Calculated properties

We ran HSE06 hybrid DFT on MoNi2Al intermetallic [P4/mmm, no. 123] and found that its minimum optical phonon frequency ω_min at the Γ point (imaginary modes negative) is 156.5 cm⁻¹. When RbCrF6 (rubidium chromium fluoride) [R-3, no. 148] (-1.2% (0001) biaxial strain) is calculated with DFT (PBEsol), the minimum optical phonon frequency ω_min at the Γ point (imaginary modes negative) is 43.23 cm⁻¹. We ran r2SCAN meta-GGA on Cd4SnGeO8 [C2/m, no. 12] (+1.5% biaxial strain in (010), no Poisson relaxation) and found that its minimum optical phonon frequency ω_min at the Γ point (imaginary modes negative) is 60.26 cm⁻¹. When SrTeO4 [P2/c, no. 13] is calculated with PET-MAD-S 1.6+D3(BJ) (machine-learned potential), the minimum optical phonon frequency ω_min at the Γ point (imaginary modes negative) is -53.20 cm⁻¹.